Computed values

When the reaction Hf(NMe2)4 → HfC8H24N4(H2)* (in which the surface's O-H bond parts, with what it took from the surface in brackets; Hf(NMe2)4 = tetrakis(dimethylamido)hafnium) at a full inhibitor layer of trimethoxy(propyl)silane (bound by Si(nPr)(OMe)3 + H* → SiC5H13O2* + CH4O; 1.6 per nm²), less one molecule per cell, on amorphous Ta2O5 with 4.7 OH per nm² (1.27 nm² cell) is calculated with ωB97M-V//r²SCAN+rVV10 (remark: not checked against measurements; one patch of a glass that a learned potential made; the slab has a lower form), the reaction energy from the separated reactants to the adsorbed products is -2.08 eV.
We ran r²SCAN+rVV10//rev-vdW-DF2 on CH2N(ads) → CH2(ads) + N(ads) on Al-terminated Al3Ta(110) (remark: not checked against measurements) and found that its ΔE_rxn (species adsorbed separately) is -0.06 eV.
We ran r2SCAN meta-GGA on an O atom (bonded to 3 In at 2.00 to 2.09 Å) in indium zinc oxide (amorphous, 5 In per 1 Zn) (defect-free, quenched sample 2) (remark: such values missed their lab check; a learned potential made the glass) and found that its C_Q (e²qQ/h) of ¹⁷O is 4.41 MHz and its EFG tensor asymmetry is 0.19.
We ran r2SCAN meta-GGA on In (#139) (body-centred tetragonal structure, in tension along [100], other stresses relaxed) (remark: in r2SCAN the structure is unstable, or nearly so, even before it's strained) and found that its volume strain ε_V in tension at ε = 1% is 0.1 %, its volume strain ε_V in tension at ε = 1.75% is 0.2 %, its volume strain ε_V in tension at ε = 2.1% is 0.2 % and its volume strain ε_V in tension at ε = 2.5% is 0.2 %.
When CH3C(O)2CHC(CH2)O(ads) → CH3C(O)2CHC(CH)O(ads) + H(ads) on the Mo(110) surface is calculated with harmonic transition-state theory on RPBE//rev-vdW-DF2, the log10 k_f(200 °C) in s⁻¹ is 6.2, the log10 k_f(300 °C) in s⁻¹ is 7.4, the log10 k_f(400 °C) in s⁻¹ is 8.3 and the log10 of the reverse rate constant in s⁻¹ at 300 °C, per site at unit coverages is 4.0.
We ran RPBE + Boltzmann transport on C54 TiSi2 (with a the shortest axis and c the longest) (remark: the same calculation in r2SCAN missed its lab check) and found that its electron mean free path λ along a at 295 K, from the ρλ product and the phonon-limited resistivity is 9.71 nm, its electron mean free path in the b direction at 295 K, as the ρλ product over the electron-phonon resistivity is 9.83 nm, its EMFP at 295 K, ∥ c (ρλ product / phonon-limited resistivity) is 11.0 nm, its current-weighted average electronic mean free path in the a direction at 295 K is 10.6 nm, its λ_e along b (current-weighted, T = 295 K) is 11.1 nm and its electron mean free path along [001], weighted by contribution to the current, at 295 K is 12.3 nm.
We ran harmonic transition-state theory on RPBE//rev-vdW-DF2 on TaCl3* + NH* formation from Ta(NH)Cl3* on the (10-11) plane of ε-TaN with a terminating N layer (remark: the saddle has no imaginary mode on a rigid slab; the barrier may be too low, as DFT didn't follow the whole path) and found that its log10 k_f(200 °C) in s⁻¹ is 4.2, its log10 k_f(300 °C) in s⁻¹ is 5.7, its log10 k_f(400 °C) in s⁻¹ is 6.7 and its log10 of the reverse rate constant in s⁻¹ at 300 °C, per site at unit coverages is 5.9.
When an isolated slab with 8 metal-atom layers built from bulk ferroelectric Pca21 Hf0.5Zr0.5O2 in the (111) orientation (polar axis c, Hf and Zr in alternate planes, in-plane lattice relaxed, with areas as cut, bare) is calculated with r²SCAN+rVV10 (remark: not checked against measurements), the interlayer separation Δz between cation planes 1 and 2 (plane 1 at the positive polar surface) is 2.972 Å, the interlayer separation Δz between cation planes 2 and 3 (plane 1 at the positive polar surface) is 2.982 Å, the interlayer separation Δz between cation planes 3 and 4 (plane 1 at the positive polar surface) is 2.982 Å, the interlayer separation Δz between cation planes 4 and 5 (plane 1 at the positive polar surface) is 2.983 Å, the interlayer separation Δz between cation planes 5 and 6 (plane 1 at the positive polar surface) is 2.984 Å and the interlayer separation Δz between cation planes 6 and 7 (plane 1 at the positive polar surface) is 2.980 Å.